When interstitial C diffusion in Ta4N3 (I4/mmm) (along the migration path, C displaces a host N atom and occupies its site) is calculated with RPBE on rescaled r2SCAN geometries (remark: not checked against measurements; a lower path may have been missed), the classical (001) in-plane migration barrier (no ZPE) is 4.08 eV and the energy barrier to diffusion parallel to the (001) plane with zero-point vibrational energy from r2SCAN is 4.06 eV.

We ran transition-state theory on r2SCAN+rVV10 on the etch step (*Ge)2(*SiH)Ge(OH) + H2O(g) + H2O(g) → (*Ge)(*SiH)Ge(OH)2 + *GeH + H2O(g) (H2O breaking the Ge-Ge back bond, with a second H2O as the proton's relay) on Si0.5Ge0.5(100)-(2×1), with one H on each dimer atom (1.22 nm² cell) (remark: this method missed its lab check on barriers; one random arrangement of the alloy) and found that its log10 of the elementary-step rate constant in s⁻¹ from the adsorbed state at T = 25 °C is -17.3, its log10 of the elementary-step rate constant in s⁻¹ from the adsorbed state at T = 250 °C is -5.2 and its log10 of the elementary-step rate constant in s⁻¹ from the adsorbed state at T = 600 °C is 1.3.

We ran r2SCAN+rVV10 on the 8-formula-unit CaTiO3 perovskite supercell with 4 Ba substituted for Ca and 4 Hf for Ti (one SQS realization, zero-stress geometry, s.g. P1) (remark: not checked against measurements) and found that its fractional contribution of oxygen to the valence band edge is 0.97, its proportion of the conduction band edge derived from titanium states is 0.84, its proportion of the conduction band edge derived from hafnium states is 0.07 and its proportion of the conduction band edge derived from oxygen states is 0.07.

We ran PBEsol on the band of the antisymmetric C-H stretch of CH3 bonded to N (the higher in wavenumber of 2 such; 2 modes per cell) at the reacting site before the step O-H* + O-SiMe2(NMe2)* → (O)2SiMe2* + HNMe2 (earlier: SiMe2(NMe2)2 binds at O-H and loses NMe2 as HNMe2) on a-InGaZnO4 with 6.9 surface OH sites per nm² (supercell cross-section 1.2 nm²) (remark: not checked against measurements; one small patch, and a learned potential made the glass) and found that its surface-normal component of the infrared intensity per cell is 1.2 km/mol.

When the reaction Ni(CH2CHCH2)(Cp)* → Ni(CH2CHCH)(Cp)* + H* on Ni/Si-terminated NiSi(111) precovered with 1.9 (Cp) per nm² (cell cross-section 1.54 nm^2) is calculated with r2SCAN+rVV10//rev-vdW-DF2 (remark: the same calculation in rev-vdW-DF2 missed its lab check on clean surfaces' barriers; the clean surface was searched harder than the layer; the clean surface's cell may differ in width), the ΔE_TS relative to the clean surface (gas-phase reference for both) is -0.45 eV.

When a parallel bilayer of CdCl2 in AbC CaB stacking (sites labeled bottom to top, uppercase for anions and lowercase for cations) is calculated with optB86b-vdW (remark: not checked against measurements), the interlayer sliding energy measured from the AbC AbC registry is 63.48 meV per unit cell and the interlayer separation measured between the facing planes of atoms is 3.590 angstrom.

We ran PBEsol on BaF2 (Fm-3m) (fluorite structure, (111)[11-2] shear, other stress components relaxed) and found that its shear stress (true) at 21% applied shear strain is 5.41 GPa and its shear stress (true) at 24.5% applied shear strain is 6.32 GPa.

We ran HSE06 on N_O–N_O in c-In2O3 (charge +2, spin 1, about C2 symmetry, nucleus: N with 1 N at 1.29 Å and 3 In at 2.25 to 2.47 Å, part of the defect and with the most spin, mean of 2 alike) and found that its principal component of A(¹⁴N) with the smallest absolute value is -10.5 MHz, its principal component of A(¹⁴N) with the second-largest magnitude is 20.8 MHz, its largest-magnitude principal value of the ¹⁴N hyperfine tensor is 25.2 MHz and its core spin-polarisation contribution to the ¹⁴N Fermi contact term is -21.7 MHz.

We ran ωB97M-V/SMD//B3LYP-D4 on the aqueous cleavage of the Si-Si bond of Si(SiH3)2F-SiH3 (a cluster model of silicon) by water (helped by NH3) (3 further explicit waters, etchant at 1 mol/L, associative path) (remark: this method missed its lab check) and found that its Gibbs energy of activation at 25 °C taken as the largest increase from the reactants or any preceding minimum is 45.7 kJ mol⁻¹, its log10 of the Eyring rate constant per bond (s⁻¹) at 25 °C and 1 M etchant is 4.8 and its log_10 of the per-bond second-order Eyring rate constant (M⁻¹ s⁻¹) at 25 °C in the dilute limit is 4.8.

When Si-H bond scission in SiH(NH2)2-H by HF2⁻ in aqueous solution, as a model of hydrogen-rich nitride or polysilazane (3 extra explicit H2O, [etchant] = 1 M, associative pathway) is calculated with PBE0-D3(BJ)/SMD//B3LYP-D4 (remark: this method missed its lab check), the ΔG(isolated reactants → IM3) at 25 °C (bond broken and new group on the center in IM3) is 13.7 kJ mol⁻¹, the G(TS4) − G(separated reactants) for H transfer at 25 °C is 15.4 kJ mol⁻¹ and the relative Gibbs energy of the post-reaction complex (25 °C, separated reactants as zero) is -95.6 kJ mol⁻¹.

We ran HISS on B_Si–Mg_Si in 4H-SiC (kk configuration on Si sites, total magnetic moment 2 μ_B for q = -1 and 1 μ_B for q = -2) (remark: the spin is unsure; such values missed their lab check) and found that its emission bandwidth at 0 K for electron capture by a center of charge -1 is 0.46 eV and its emission FWHM at 0 K for hole capture in charge state -2 is 0.40 eV.

When initially bare Ir(100), after adsorbing 6.8 Cl per nm² (1.18 nm² cell) is calculated with RPBE//r2SCAN+rVV10 (remark: r2SCAN+rVV10 missed its lab check on level shifts), the work function is 5.19 eV and the work-function difference, modified minus unmodified surface is -0.21 eV.

When the reaction AlH(CH3)2* → AlH(CH3)* + CH3* on Al-terminated RuAl(100) precovered with 11.2 CO per nm² (1.07 nm² cell) is calculated with harmonic transition-state theory on rev-vdW-DF2 (remark: this method missed its lab check on clean surfaces' barriers; an adsorbed state may be short-lived; the layer rearranges into a higher form than its reference, and a lower one may exist; the barrier may be too low, as DFT didn't follow the whole path), the log10 of the forward rate coefficient in s⁻¹ at 200 °C is -10.1, the log10 of the forward rate coefficient in s⁻¹ at 300 °C is -6.4 and the log10 of the forward rate coefficient in s⁻¹ at 400 °C is -3.8.

When Al at the Σ19 (331)[1-10] symmetric tilt grain boundary in fcc Cu (substituting for Cu, 0.9 solute atoms per nm²) is calculated with r²SCAN, the nearest-neighbor Al-Cu distance (shortest) is 2.54 angstrom, the Q_Bader of solute Al is 1.60 e and the normal expansion relative to the clean grain boundary is 0.02 angstrom.

We ran r2SCAN+rVV10//rev-vdW-DF2 on the reaction IrF6* → IrF5* + F* on Al/Ir-terminated IrAl(110) precovered with 3.9 Al per nm² (1.02 nm² cell) (remark: the same calculation in rev-vdW-DF2 missed its lab check on clean surfaces' barriers; only an estimate, as no saddle converged; the clean surface's value is doubtful) and found that its ΔE_TS relative to the clean surface (gas-phase reference for both) is -3.87 eV.

When a C atom (in C12H33HfN4; bonded to 3 H and N; C-N 1.44 Å; one of 3 alike) of reacted Hf(NEtMe)4 (turned into C12H33HfN4 (with H from the slab, on O)) on amorphous SiO2 surface with OH at an areal density of 4.1 nm⁻² (coverage 0.69 × 10¹⁴ cm⁻²) is calculated with HSE06 ΔSCF on r2SCAN+rVV10 geometries (remark: not checked against measurements; one small patch, and a learned potential made the glass; the surface is metastable, as it has a lower form; other products may be lower), the core-level C 1s binding-energy shift relative to C bonded to 3 H and N in gaseous Hf(NEtMe)4, a mean over 4 such atoms is -0.78 eV.

We ran rev-vdW-DF2//r2SCAN+rVV10 on the reaction N-Ti(NH2)(NMe2)2* + NH3 → N-Ti(NH2)2(NMe2)* + HNMe2 (co-reactant's ligand exchange; following N-H* + Ti(NMe2)4 → N-Ti(NMe2)3* + HNMe2 and then N-Ti(NMe2)3* + NH3 → N-Ti(NH2)(NMe2)2* + HNMe2; the grafted Ti is bonded to one NH of the surface) on β-Si3N4(0001) with 6.0 NH2 and 6.0 NH per nm² (1.50 nm² cell) (remark: not checked against measurements) and found that its energy change on reactant adsorption (adsorbed minus separated) is -0.31 eV, its reaction energy from separated reactants to separated products is 0.30 eV, its E_rxn at the preferred site among those considered (non-interacting reactants to non-interacting products) is 0.20 eV, its pre-desorption reaction energy E_rxn (vs. separated reactants) is 0.31 eV and its desorption energy of the gas-phase product is -0.01 eV.

We ran rev-vdW-DF2 on N2H4 on Cl/Rh(211) at an Cl precoverage of 5.6 atoms/nm² (cell cross-section 1.07 nm^2) and found that its nearest surface Rh distance from adsorbate N is 2.13 angstrom, its d_max(N-H) within the adsorbate is 1.04 angstrom and its adsorbate N–N bond length is 1.47 angstrom.

We ran rev-vdW-DF2 on a single F adatom on a free-standing WSe2 (2H) monolayer at 2% biaxial compression (remark: a carrier spreads over the cell; its spin or shape changed in this method; such values missed their lab check) and found that its (0/+) defect level above the top of the valence band is -0.37 eV, its (0/+) defect level below the bottom of the conduction band is 1.91 eV, its absolute (+1/0) transition level (vacuum level = 0) is -5.60 eV, its (-/0) defect level above the top of the valence band is 0.43 eV, its (-/0) defect level below the bottom of the conduction band is 1.12 eV and its absolute (0/-1) transition level (vacuum level = 0) is -4.81 eV.

When Au on Si's site next to interstitial vanadium (V, which isn't a vacancy) in diamond cubic Si (Fd-3m) (charge -1, spin 3/2, about C3v symmetry, nucleus: Si with 4 Si at 2.32 to 2.36 Å, 4.81 Å from the atom with the most spin, mean of 3 alike) is calculated with DD-PBE0 on HSE06 geometries (remark: sensitive to the k-mesh; the isotropic part lacks core polarization), the ²⁹Si a_iso is -16.0 MHz and the b(²⁹Si) (A∥ = a + 2b) is -0.56 MHz.

We ran PBE0-D3(BJ)//ωB97X-D3(BJ) on the gas-phase ion-pair formation e⁻ + RuH(hfac)(CO)2 → RuH(hfac)(CO)⁻ + CO⁺ + e⁻ (hfac: hexafluoroacetylacetonato) (remark: not checked against measurements) and found that its thermochemical threshold at 0 K is 13.98 eV.

When antipolar orthorhombic (Pbca) HfO2 with La on 12.5% of the cation sites and compensating vacancies on 3.12% of the O sites, with the dopants filling adjacent cation planes in turn, normal to the polar phase's a axis (stress-free, Hf28La4O62 cell) is calculated with PBEsol (remark: not checked against measurements), the calculated bandgap energy (counting any defect levels) is 3.96 eV.

When monoclinic (P21/c) HfO2 with La on 6.25% of the cation sites and V on 6.25% of the cation sites (stress-free, one quasi-random Hf28La2V2O64 cell) is calculated with HSE06 on r2SCAN+rVV10 geometries (remark: not checked against measurements), the offset of the highest occupied level from that of the polar Pca2_1 phase, aligned at the anions is 0.00 eV and the conduction band minimum relative to that of the polar Pca21 phase (aligned at the anions) is 0.15 eV.

When bare m-ZrO2(001) in a rearranged geometry after 1:2 exchange of oxygen for bromine at 5.6 O sites/nm² (1.07 nm^2 surface supercell) is calculated with r2SCAN+rVV10 (remark: a rebuilt layer, which a real surface needn't reach), the mean Bader charge per added bromine atom bonded to 2 Zr is -0.61 e and the mean Br-Zr bond length for added Br bonded to 2 Zr is 2.746 angstrom.